compound & symmetry & system & method & remark & result \\
\hline
Cd3PbTe4 & Pmm2 & - & r²SCAN & doubtful & conduction-band effective mass 0.32 m_e \\
Ag$_3$VTe$_4$ & P-43m, cubic & - & vdW-DF & without LO-TO splitting & ω$_{max}$(Γ) 236 cm^-1 \\
YCu$_2$In & Fm-3m, cubic & lattice parameters set to HfCu$_2$In values & r²SCAN & - & average nearest-neighbor distance 2.749 Å; average distance from the Y site to its 8 nearest neighbors 2.749 Å \\
Ti$_3$RhPt$_2$ & P4/mmm, tetragonal & - & PBEsol & - & ρλ product along [001] 7.162 10⁻¹⁶ Ω m²; Hill-averaged Poisson ratio 0.343; longitudinal wave speed c$_L$ in a polycrystal 5.141 km s⁻¹; polycrystalline shear wave velocity 2.514 km s⁻¹; θ$_D$ from the mean sound velocity 342.4 K \\
TaCo$_3$S$_4$ & P-43m, cubic & - & LDA & not the ground state & theoretical electronic band gap 0.00 eV \\
SnZrI$_6$ & R-3, rhombohedral & - & GW (G₀W₀@r2SCAN) & - & theoretical E$_g$ (direct) 2.343 eV \\
In2Al5As4Sb3 & R3m & on the lattice of Ga2Al5As4Sb3 & r²SCAN & without LO-TO splitting & ω$_{max}$(Γ) 398 cm^-1 \\
Ru$_3$CN$_2$ & Amm2, orthorhombic & - & PET-OMat-S (machine-learned potential) & - & volume per atom 10.8 Å3/atom \\
AuCuIn$_4$ & P4/mmm, tetragonal & -0.5% biaxial strain parallel to (110) & HSE06 & - & volume per atom 22.3 Å3/atom \\
Pd$_3$Al & Pm-3m, cubic & lattice parameters set to Pd$_3$In values & LDA & - & density of states N(E) averaged over approximately E$_F$ ± 0.2 eV 0.860 states/eV per atom; Fermi velocity averaged over the Fermi surface 3.307 10⁵ m/s \\
CsVTe$_2$ & C2/c, monoclinic & - & HSE06 & - & theoretical electronic band gap 0.67 eV \\
Li$_2$GeSe$_3$ & Imm2, orthorhombic & +2% biaxial strain parallel to (001), zero out-of-plane strain & HSE06 & - & theoretical electronic band gap 1.50 eV \\
SbTeBr & P2$_1$/m, monoclinic & - & rVV10 & - & volume per atom 34.8 Å3/atom \\
InAl$_2$SbAs$_2$ & Immm, orthorhombic & - & r²SCAN & - & density of states N(E) averaged over approximately E$_F$ ± 0.2 eV 0.419 states/eV per atom \\
A15 Ti3Ir & Pm-3n & +2.4% biaxial strain in the (001) plane & r²SCAN & - & lowest q = 0 optical phonon frequency ν$_{opt}$ (minus sign if imaginary) 103.6 cm^-1 \\
CsInSe & Cmcm, orthorhombic & - & r²SCAN & - & Hill shear modulus 6.71 GPa; modulus of elasticity (Hill average) 18.25 GPa; Hill-averaged Poisson ratio 0.359; longitudinal wave speed c$_L$ in a polycrystal 2.491 km s⁻¹; polycrystalline shear wave velocity 1.167 km s⁻¹; θ$_D$ from the mean sound velocity 117.7 K \\